{"formula": "amorphous Si3N4 with 4.3 NH2 and 4.3 NH per nm²", "case": "reaction [C5H7O2]* + Ru(dmbd)(CO)3 → [C5H7O2]Ru(dmbd)(CO)2* + CO (Ru(dmbd)(CO)3 = tricarbonyl(2,3-dimethylbutadiene)ruthenium) at a full inhibitor layer of acetylacetone (enol) (bound by Hacac + NH2* → C5H7O2* + NH3; 3.4 per nm²), less one molecule per cell,, 1.16 nm² cell, gas at 10 Pa", "xc": "transition-state theory on rev-vdW-DF2//r2SCAN+rVV10", "remark": "not checked against measurements; an unconfirmed saddle; its edge-sharing tetrahedra may be unusually reactive; one patch of a glass that a learned potential made; the slab has a lower form; with estimated vibrations", "log10 of the net rate per site in s⁻¹, ignoring competing reactions (150 °C)": -14.9, "log10 of the net rate per site in s⁻¹, ignoring competing reactions (250 °C)": -12.1, "log10 of the net rate per site in s⁻¹, ignoring competing reactions (350 °C)": -10.2}